DFT results

* vanadium aluminum boride V₂AlB₂ (Cmmm): PBEsol+SOC D(E) averaged from about 0.2 eV below to about 0.2 eV above EF 0.917 states/eV per atom, maximum local spin moment 0.407 μ_B, largest single-atom μ_orb (magnitude) 0.006 μ_B
* Ga3AlN2As2 (Pm), on the lattice of Ga3AlN2P2: r2SCAN D(E) averaged from about 0.2 eV below to about 0.2 eV above EF 0.022 states/eV per atom
* Cs₄Rb₂SbP (P-6m2): r2SCAN frequency of the lowest Γ-point optical mode (negative values denote imaginary frequencies) 30.35 cm^-1
* intermetallic MgLu₃Rh₃Cu₂ (Amm2), +0.8% biaxial strain in the (001) plane: PET-OMat-S (machine-learned potential) E(ε) − E(0) 1.003 meV per atom, average in-plane stress (σxx + σyy)/2 (tensile > 0) 1.068 GPa